DFT results

DFT-r2SCAN gives OsSc$_{2}$LiO$_{6}$ (P2$_{1}$/c) (+1.5% biaxial strain in the (001) plane) a longest Li bond length in the first coordination shell of 2.089 angstrom and a strain perpendicular to the (001) plane of -2.279 %.

DFT-HSE06 gives anticotunnite lithium oxide a longest Li bond length in the first coordination shell of 2.063 angstrom.

DFT-HSE06 predicts that BiLi$_{9}$Sb$_{2}$ (Immm) (+1.5% biaxial strain in the (001) plane) has a longest Li bond length in the first coordination shell of 3.419 angstrom and a strain perpendicular to the (001) plane of -0.240 %.

DFT-HSE06 gives SnLi$_{2}$GeS$_{4}$ (Cm) (-0.5% biaxial strain in the (100) plane) a longest Li bond length in the first coordination shell of 2.479 angstrom and a strain perpendicular to the (100) plane of 0.405 %.